r2SCAN+rVV10 gives the reaction O-H* + WF6 → O-WF5* + HF (first ligand exchange) on dried amorphous SiO2, with strained, exposed Si and 1.4 free OH per nm² (1.45 nm² cell) (remark: one patch of a glass that a learned potential made) a final length of the W-O bond formed in the reaction of 1.84 Å.
harmonic transition-state theory on r2SCAN+rVV10//rev-vdW-DF2 predicts that the reaction AlCl3* + NiCl2* → AlCl4* + NiCl* on Al-terminated Ni2Al3(10-11) (remark: the same calculation in rev-vdW-DF2 missed its lab check on barriers) has a lg(k_f/s⁻¹) at 200 °C, site-normalised, unit coverages of -0.8, a lg(k_f/s⁻¹) at 300 °C, site-normalised, unit coverages of 1.5, a lg(k_f/s⁻¹) at 400 °C, site-normalised, unit coverages of 3.1 and a log10 of the site-normalized backward rate constant in s⁻¹ at unit coverages, 300 °C of 7.0.
r²SCAN predicts that an O atom (bonded to 4 In; to 3 In without the defect; 3.38 Å from the defect) at an O vacancy with one H 3.8 Å away (charge -1; as H on metal; the missing O was bonded to 3 In; the metals nearest to the vacant site are In at 1.8 Å, In at 1.9 Å, In at 2.2 Å, In at 3.5 Å and In at 3.5 Å) in amorphous In2O3 (remark: not checked against measurements; a learned potential made the glass; it may ionize in a larger cell; metals trap two of the electrons, and in HSE06 such forms are almost never as stable as charge +1; without the cell's charged background, about 0.2 eV higher per unit of positive charge; with the core hole its sign may differ) has an O 1s XPS binding energy shift (initial-state approximation) referenced to the mean of all O sites in the defect-free film of -0.27 eV and a defect-induced initial-state shift in the O 1s binding energy of the same atom of -0.02 eV.
RPBE on rescaled PBEsol geometries predicts that indium as a solute on the (111) face of aluminum (space group Fm-3m, No. 225) (unreconstructed, with the B step (close-packed, with a triangular microfacet), on the vicinal (332) surface with terraces 13.1 Å wide, one In per 8.5 Å of step) (remark: the same calculation in r2SCAN+rVV10 missed its lab check) has a step binding energy (most stable step site vs. most stable terrace site, positive if the step is favored) of 0.31 eV, a step energy change Δβ per unit length (In moved from terrace to step) of -36 meV/Å, a log₁₀(θ_step/θ_terrace) for the most favorable step and terrace sites in the dilute Boltzmann limit at 25 °C of 5.2, a log₁₀(θ_step/θ_terrace) for the most favorable step and terrace sites in the dilute Boltzmann limit at 200 °C of 3.3 and a log₁₀(θ_step/θ_terrace) for the most favorable step and terrace sites in the dilute Boltzmann limit at 400 °C of 2.3.
r2SCAN+rVV10 gives polar orthorhombic (Pca21) HfO2 with Sr on 3.12% of the cation sites and Nb on 6.25% of the cation sites (stress-free, one quasi-random Hf29Nb2SrO64 cell) an effective number of nearest neighbors of Nb of 6.6, an average bond length of Nb of 2.049 Å, an effective number of nearest neighbors of Hf of 6.7, an average bond length of Hf of 2.131 Å, an effective number of nearest neighbors of Sr of 6.9 and an average bond length of Sr of 2.376 Å.
HSE06 ΔSCF on r2SCAN geometries predicts that a Ga atom (neighbours O at 1.83, 1.85, 1.86 and 1.87 Å; nearest metal Ga at 2.81 Å; 2.18 Å from the defect) at an O vacancy (charge +2; the missing O was bonded to 2 Ga and 1 Zn; nearest metals Ga at 2.0 Å, Zn at 2.2 Å, Ga at 2.2 Å, Ga at 2.9 Å and Ga at 2.9 Å) in amorphous In-Ga-Zn oxide (In:Ga:Zn = 1:3:2) (remark: not checked against measurements; a learned potential made the glass; without the cell's charged background, about 0.2 eV higher per unit of positive charge) has a ΔE_B(Ga 2p) with respect to the pristine-film Ga average of 0.43 eV.
RPBE//rev-vdW-DF2 gives 5 Mo(CO)6(g) + 3 SiHCl3(g) + 3 H2(g) → Mo5Si3(s) + 30 CO(g) + 9 HCl(g) (remark: this method missed its lab check, putting depositions too far uphill) an electronic energy of reaction of 26.07 eV, a Gibbs reaction energy at 200 °C, all gases at 1 bar each of 5.31 eV, a Gibbs reaction energy at 300 °C, all gases at 1 bar each of 1.33 eV and a Gibbs reaction energy at 400 °C, all gases at 1 bar each of -2.58 eV.
optB88-vdW//rev-vdW-DF2 predicts that the reaction Mo(PhEt)2* → Mo(cyclo[C(CHCH3)CHCHCHCHCH])(PhEt)* + H* on Mo(321) precovered with 9.0 NH per nm² (1.67 nm² cell, PhEt: ethylbenzene) (remark: the same calculation in rev-vdW-DF2 missed its lab check on clean surfaces' barriers; the layer rearranges into a higher form than its reference, and a lower one may exist; the search may have missed a lower arrangement of the layer) has an activation barrier relative to the adsorbed reactant of 1.73 eV and a transition-state energy referenced to the vapor-phase reactant of 0.83 eV.